According to r²SCAN-L, WB2 in R-3m has an enthalpy of formation of -0.29 eV atom⁻¹.

At the PET-OMat-S (machine-learned potential) level, Zr3In2Al in P4/mmm shows an enthalpy of formation of -0.37 eV atom⁻¹.

At the mBEEF level, PdNiCl6 in R-3 (remark: not the ground state; doubtful: it includes the strain energy of another functional's geometry) shows an enthalpy of formation of -0.60 eV atom⁻¹.

At the r²SCAN-L level, Mo3Rh2Cu3 in Amm2 (remark: doubtful: it includes the strain energy of another functional's geometry) shows an enthalpy of formation of 0.18 eV atom⁻¹.

According to HSE06, BaGaAlS4 in P4/nbm has an enthalpy of formation of -1.49 eV atom⁻¹.

At the HSE06 level, YAu2As2 in P-3m1 shows an enthalpy of formation of -0.62 eV atom⁻¹.

According to HSE06, TiNi2Si2 in I4/mmm has an enthalpy of formation of -0.66 eV atom⁻¹.

At the PET-OMat-S (machine-learned potential) level, Cs2HgPbS4 in C2 shows an enthalpy of formation of -0.61 eV atom⁻¹.

According to HSE06, CdHg2MgTe4 in I-4 has an enthalpy of formation of -0.54 eV atom⁻¹.

At the AM05 level, CuGa3P2S2 in P-4m2 shows an enthalpy of formation of -0.47 eV atom⁻¹.

At the MACE-MPA-0 (machine-learned potential) level, Ag2AlBS4 in I-4 shows an enthalpy of formation of -0.49 eV atom⁻¹.

At the MACE-MPA-0 (machine-learned potential) level, TaMo7 in Im-3m shows an enthalpy of formation of -0.06 eV atom⁻¹.

At the rSCAN level, ZrAgZn2 in Fm-3m shows an enthalpy of formation of -0.18 eV atom⁻¹.

According to optB86b-vdW, BaPtSnSi2 in I4mm has an enthalpy of formation of -0.64 eV atom⁻¹.

At the PBEsol level, Ag3NO3Se in R3c shows an enthalpy of formation of -0.03 eV atom⁻¹.

At the HSE06 level, LiNbOsPb in F-43m shows an enthalpy of formation of -0.12 eV atom⁻¹.

At the r²SCAN+rVV10 level, BeCd3SeTe3 in P3m1 (remark: doubtful: it includes the strain energy of another functional's geometry) shows an enthalpy of formation of -0.48 eV atom⁻¹.

According to r2SCAN, PbCd5Se6 in R3 has an enthalpy of formation of -0.69 eV atom⁻¹.

At the PBEsol+D3(BJ) level, Ba2SrO3 in Immm shows an enthalpy of formation of -2.95 eV atom⁻¹.

At the SCAN level, Zr2PdSb3 in P-4m2 shows an enthalpy of formation of -0.68 eV atom⁻¹.

At the HSE06 level, SnGe3 in R3m shows an enthalpy of formation of 0.05 eV atom⁻¹.

According to r2SCAN, Sc3IrGa2Al3 in P-62m has an enthalpy of formation of -0.89 eV atom⁻¹.

At the PBEsol level, SrCdZn2Si2 in P-3m1 shows an enthalpy of formation of -0.14 eV atom⁻¹.

At the LDA level, Hg3SSe2 in Cmc21 (remark: doubtful: it includes the strain energy of another functional's geometry) shows an enthalpy of formation of -0.20 eV atom⁻¹.

At the LDA level, Ga2Al3As5 in I-4m2 shows an enthalpy of formation of -0.41 eV atom⁻¹.

According to PBEsol, Ru3Ir in P-6m2 has an enthalpy of formation of -0.03 eV atom⁻¹.

At the PET-OMat-S (machine-learned potential) level, MoTi2Al in Fm-3m shows an enthalpy of formation of -0.32 eV atom⁻¹.

At the PBEsol level, Ca4SbAs in P4/mmm shows an enthalpy of formation of -0.88 eV atom⁻¹.

According to AM05, WAl in Pm-3m has an enthalpy of formation of 0.36 eV atom⁻¹.

At the r²SCAN+SOC level, HfZr2NbN4 in P3m1 shows an enthalpy of formation of -1.71 eV atom⁻¹.

According to PET-OMAD-S (machine-learned potential), LaPd2Sb in R-3m has an enthalpy of formation of -0.88 eV atom⁻¹.

According to LDA, NiSnO2 in P63/mmc (remark: not the ground state; doubtful) has an enthalpy of formation of -1.03 eV atom⁻¹.